SiHCl2 on the N(CH3)2-modified NbSi2(10-12) slab (silicon termination, initial N(CH3)2 surface density 3.9 per nm²), 1.53 nm² surface supercell
functional: rev-vdW-DF2
remark: the surface itself rearranges; the layer rearranges into a higher form than its reference, and a lower one may exist
nearest-neighbour Si_ads–Nb_surf distance: 2.63 Å
shortest bond from adsorbate Si to surface Si: 2.91 Å
d_max(Cl-Si) within the adsorbate: 2.17 Å
Si–H bond length in the adsorbate: 1.50 Å